Formula & Symmetry & System & Method & Remark & Result \\
\hline
amorphous phase of In-Ga-Zn-O with 1:3:2 cation stoichiometry & - & O atom (neighbours Ga at 1.80 Å (which has 4 O), Zn at 1.99 Å (4 O), In at 2.06 Å (4 O); 2.81 Å from the defect) at interstitial H (charge -1; as H on metal; nearest metals In at 1.8 Å, Ga at 2.7 Å, Ga at 2.7 Å, Zn at 2.8 Å and Zn at 2.9 Å) & HSE06 on r2SCAN geometries & such values missed their lab check; a learned potential made the glass; usually not the lowest form at this charge & C_Q(¹⁷O) 4.41 MHz; EFG tensor asymmetry 0.52 \\
pristine wurtzite ZnO(101̄0) & - & C atom (in C3H8N; bonded to 2 H, N and C) of the adsorbed product of the step Hf(NEtMe)4 → Hf(NEtMe)3* + NEtMe*, surface coverage 0.75 nm⁻² & r2SCAN ΔSCF on r2SCAN+rVV10 geometries & not checked against measurements; the product may have lower forms & C 1s binding energy shift relative to C bonded to 2 H, N and C in gas-phase Hf(NEtMe)4 -0.68 eV; initial-state part of the C 1s shift (relative to C bonded to 2 H, N and C in gaseous Hf(NEtMe)4) 0.45 eV; final-state (screening) part of the C 1s shift (relative to C bonded to 2 H, N and C in gaseous Hf(NEtMe)4) -1.13 eV \\
the gas-phase reaction cyclo[C(CH(CH3)2)CH2CH2C(CH3)CHCH] → cyclo[C(CH(CH3)2)CHCH2C(CH3)CHCH] + H & - & - & ωB97M(2)//PBE0-D3(BJ) & not checked against measurements & reaction enthalpy at 298 K 319.8 kJ mol⁻¹ \\
bare W(110) & - & reaction W(CO)6 → W(CO)5* + CO* (dissociative adsorption), 1.13 nm² cell & r2SCAN+rVV10 & the saddle covers only a later part of the step & R(W-C) in the transition-state geometry, bond broken 2.66 Å; lower bound on the TS imaginary frequency 91 cm-1 \\
gaseous NbO2(OH) & - & name: hydroxodioxoniobium & B2GP-PLYP-D3(BJ)//ωB97X-D3(BJ) & not checked against measurements & adiabatic ionization energy (AIE) 10.26 eV; vertical electron affinity EA_v 1.71 eV; EA_adiab 1.92 eV; vertical detachment energy of the anion 1.96 eV \\
Si & Fd3̄m, no. 227 & uniaxial tension along [111] superimposed on a constant hydrostatic tensile stress of 2 GPa, other stress components relaxed, stress and strain relative to the hydrostatic state & DFT-r2SCAN & - & true stress at 1% tensile strain 1.83 GPa; true stress at 2.5% tensile strain 4.48 GPa; true stress at 5% tensile strain 8.55 GPa; true stress at 7.5% tensile strain 12.1 GPa; true stress at 10% tensile strain 15.1 GPa; true stress at 12.5% tensile strain 17.3 GPa \\
Mn at the Σ17 (410)[001] symmetric tilt grain boundary in fcc Cu & - & substituted for Cu, areal solute concentration 3.79 atoms/nm² & r2SCAN + Landauer transport & this method missed its lab check on pure metals' clean boundaries; the functionals differ widely on the added resistance; what a magnetic solute adds depends strongly on the functional; may not be converged & added area-specific resistance vs. the undoped boundary 0.031 fΩ m²; RA 0.160 fΩ m²; mean reflection coefficient for electrons 15.4 %; conductance per area from the Landauer formula 0.9607 ×10¹⁵ S/m² \\
4H-SiC & P6₃mc, no. 186 & defect pair of F incorporated on the C sublattice and O at an interstitial site (F_{C}–Oᵢ), polytype 4H, defect charge +1, C position with 4-fold Si coordination at 1.89 Å & DFT-r2SCAN & - & ⟨q_Bader⟩ over 2 Si atoms at 3.5 Å from the defect centre 2.74 e \\
gaseous Hf(NH2) & - & name: amidohafnium & ωB97X-D3(BJ) & - & ω_harm (mode 1 of 6, numbered by increasing wavenumber) 388 cm-1; ω_harm (mode 2 of 6, numbered by increasing wavenumber) 437 cm-1; ω_harm (mode 3 of 6, numbered by increasing wavenumber) 637 cm-1; ω_harm (mode 4 of 6, numbered by increasing wavenumber) 1521 cm-1; ω_harm (mode 5 of 6, numbered by increasing wavenumber) 3542 cm-1; ω_harm (mode 6 of 6, numbered by increasing wavenumber) 3638 cm-1 \\
2H-MoS₂ & P6₃/mmc, no. 194 & Sn incorporated on the S sublattice (Sn_{S}) & DD-RSH-CAM & - & PL band width W(300 K) for electron capture by the 0 state 0.21 eV \\
cuprite Cu₂O & - & S incorporated on the O sublattice (S_{O}) & DFT-r2SCAN & - & S–Cu nearest-neighbour bond length for charge 0 2.09 Å; off-centre displacement of the S atom at charge 0 0.01 Å \\
amorphous Si3N4 with 4.3 NH2 and 4.3 NH per nm², carrying the product of Ru(dmbd)(CO)3 → Ru(dmbd)(CO)2* + CO & - & reaction Ru(dmbd)(CO)2* + H2 → RuH(CO)2(dmbd·H)*, at a gas pressure of 10 Pa, in a 1.16 nm² simulation cell & transition-state theory on ωB97M-V//r2SCAN+rVV10 & not checked against measurements; a higher saddle may lie on the way; its edge-sharing tetrahedra may be unusually reactive; one patch of a glass that a learned potential made; the slab has a lower form & common logarithm of the forward reaction rate coefficient (per second, from the adsorbed state) at 250 °C 1.7 \\
*SiH₂N(C(CH₃)(NCH₃))(CH₃) → *Me-amd + *SiH₂ over Ru(101̄1) & - & Me-amd: N,N'-dimethylacetamidinate & harmonic transition-state theory on rev-vdW-DF2 & this method missed its lab check on barriers & log10 k_f(200 °C) in s⁻¹ 7.5; log10 k_f(300 °C) in s⁻¹ 8.5; log10 k_f(400 °C) in s⁻¹ 9.3; log10 of the reverse rate coefficient in s⁻¹ per surface site at 300 °C, for unit coverages of the reacting species 3.2 \\
an interstitial N2 molecule in amorphous In-Zn oxide (In:Zn = 1:5) & - & charge 0, as an N2 molecule, with N bonded to Zn at 2.26 Å, and N bonded to Zn at 2.44 Å & DFT-r2SCAN & a learned potential made the glass & N–N bond length 1.096 Å; highest harmonic frequency from a partial Hessian of the defect atoms only 2351 cm-1; mean Bader atomic charge Q_B of the specified N atoms -0.07 e \\
GaCl₃/TiN(100), clean surface & - & molecular adsorbate, areal density 0.86 nm⁻² & r2SCAN+rVV10 & partly dissociated, with a bond stretched by over 18%; at best metastable, as a reacted form is lower in r2SCAN+rVV10 & q_ads (Bader, net) -1.36 e; ΔΦ 1.60 eV \\
GaN & P6₃mc, no. 186 & wurtzite, uniaxial strain perpendicular to the (0001) plane, in-plane lattice parameters fixed & DFT-r2SCAN & - & true stress at 1.2% tensile strain 4.73 GPa; true stress at 3% tensile strain 11.5 GPa; true stress at 6% tensile strain 21.2 GPa; true stress at 9% tensile strain 28.7 GPa; true stress at 12% tensile strain 33.1 GPa; true stress at 13% tensile strain 33.4 GPa \\
a-SiO₂ slab with 4.1 surface OH per nm² & - & Mo(CO)6 adsorbed on a full inhibitor layer of acetic acid (bound by AcOH + OH* → C2H3O2* + H2O; 3.4 per nm²), at a gas pressure of 10 Pa, in a 1.45 nm² simulation cell & transition-state theory on HSE06-D3(BJ)//r2SCAN+rVV10 & not checked against measurements; one patch of a glass that a learned potential made; the slab has a lower form; with estimated vibrations & log10 of the equilibrium fractional coverage of the molecular (non-dissociated) precursor state at 250 °C, ignoring its reactions -6.3 \\
monoclinic HfO₂ of space group P21/c doped with Gd (12.5% of cation sites) and Si (6.25% of cation sites), compensated by vacancies on 3.12% of O sites & - & stress-free, Hf₂₆Gd₄Si₂O₆₂ SQS supercell, one configuration & DFT-PBEsol & not checked against measurements & average high-frequency dielectric constant ε_∞ 4.69 \\
one Na atom on free-standing graphene with a Stone-Wales defect & - & where it lands & r2SCAN+rVV10 & the spin state depends on the k-mesh & Hirshfeld magnetic moment of Na 0.00 μ_B; total magnetisation 0 μ_B \\
Al(C2H5)2I adsorbed on Al-terminated γ-TiAl(110) & - & - & rev-vdW-DF2 & this method missed its lab check on binding energies; some starts fell apart, so it may be short-lived & harmonic ΔG_ads at 200 °C, 10 Pa -0.05 eV; harmonic ΔG_ads at 300 °C, 10 Pa 0.24 eV; harmonic ΔG_ads at 400 °C, 10 Pa 0.53 eV \\
surface reaction CH₂C(O)CHCCHCH_ads → CH₂C(O)CHCCHC_ads + H_ads on single-crystal Rh(111) & - & - & RPBE//rev-vdW-DF2 & - & activation barrier relative to the adsorbed reactant 0.58 eV \\
low-density a-InGaZnO₄ (ρ = 5.53 g/cm³) & - & Zn atom (bonded to 4 O; 3.90 Å from the defect) at an O vacancy holding one H (charge -1; as H on metal; the missing O was bonded to 1 Ga and 2 Zn; nearest metals Zn at 1.8 Å, Zn at 2.5 Å, Ga at 2.7 Å, Zn at 3.4 Å and Ga at 3.8 Å) & LAK on r2SCAN geometries & such values missed their lab check; a learned potential made the glass; metals trap two of the electrons, and in HSE06 such forms are almost never as stable as charge +1 & ⁶⁷Zn NQCC (C_Q) -18.7 MHz \\
interstitial hydrogen in amorphous Ga₂O₃ & - & H attached to Ga (1.62 Å) and a second Ga (1.90 Å), 2.44 Å from the closest O, charge state q = -1 & DFT-r2SCAN & a learned potential made the glass; this method's wavenumbers just missed their lab check & frequency of the highest harmonic H mode 1711 cm-1; QTAIM charge of H -0.45 e \\
KHgAs & P63/mmc & r2SCAN structure & DFT-r2SCAN & without dispersion, so weakly bound layers or chains may lie too far apart; its Fermi surface is small, so slight doping could change this greatly; it has a gap, or nearly one, in some functional, so may be no metal & ⟨v_F⟩ 4.88 ×10⁵ m/s \\
L1_2-ordered Al₃Li(111) with a single C adatom per supercell & - & simulation cell covering 111 Å² of surface & r2SCAN + Boltzmann transport & this method missed its lab check on pure metals & surface diffuseness 1 − p (0 = fully specular) 0.777; thickness-normalized surface resistivity contribution, Δρ·t per surface, thick film 11.25 μΩ cm nm; diffuse scattering cross-section per defect, σ_diff 10.1 Å²; increase in ρt over the clean surface, normalized to 1 defect per nm² 1.46 μΩ cm nm \\
gas-phase dissociative electron attachment e⁻ + MgH(tBu) → Mg(tBu)⁻ + H & - & - & ωB97M-V//ωB97X-D3(BJ) & not checked against measurements & reaction threshold energy from thermochemistry at 0 K 1.93 eV \\
a-Al₂O₃ slab with 7.2 surface OH per nm² & - & reaction OH* + PhPO3H2 → C6H6O3P* + H2O (PhPO3H2 = phenylphosphonic acid), simulation cell cross-section 1.11 nm² & r2SCAN+rVV10 & one patch of a glass that a learned potential made; the slab has a lower form & Bader atomic charge of the Al atom taking part in the reaction, at the transition state 2.59 e; Bader atomic charge of the H atom taking part in the reaction, at the transition state 0.66 e \\
zinc-blende GaSb & - & Sn incorporated on the Ga sublattice (Sn_{Ga}), charge state +1, free-carrier scattering neglected & HSE06 (partly with r2SCAN force constants) + T-matrix and Boltzmann transport & the same calculation in r2SCAN missed its lab check on dopants that give free carriers; the defect's scattering is probably a little low & n_defect for a 10% reduction in κ_L at 300 K 3.9e+19 cm^-3; n_defect for a 50% reduction in κ_L at 300 K 6e+20 cm^-3 \\
hydroxylated m-HfO₂(1̄11) (2.3 terminal OH and 2.3 μ-OH per nm²) & - & band of the Hf-O stretch of OH bonded to Hf (one mode per cell) at the reacting site before the step O-H* + MoO2Cl2 → O-MoO2Cl* + HCl, supercell cross-section 1.3 nm² & rev-vdW-DF2 & - & mean length of the bonds involved in the stretch 2.050 Å \\
reaction Mo((CH3)3CN)2Cl2(g) + 1/2 CH3OH(g) → Mo(s) + 2 CH3C(CH3)NH(g) + C2H4(g) + 1/2 CO(g) + 2 HCl(g) & - & - & ωB97M-V with measured sublimation enthalpies & this method missed its lab check & enthalpy of reaction at 298 K 2.00 eV \\
NiSi & Pnma, no. 62 & suspended (010)-oriented film, 0.67 nm in thickness,, 4 atomic layers thick, top surface covered by an ordered oxygen overlayer at 3.5 atoms nm⁻² & DFT-r2SCAN & - & relaxed interlayer spacing d_1,2 (layers numbered from the top) 1.580 Å; relaxed interlayer spacing d_2,3 (layers numbered from the top) 1.651 Å; relaxed interlayer spacing d_3,4 (layers numbered from the top) 1.546 Å \\
3C-SiC (F-43m) with As on 3.7% of the Si sites (1.8×10²¹ cm⁻³) & - & periodic array of neutral dopants, at the undoped r2SCAN lattice, no spin-orbit coupling & LAK on r2SCAN geometries & not checked against measurements & Fermi level referenced to the CBM in the charged, jellium-compensated undoped cell with as many conduction electrons 0.699 eV \\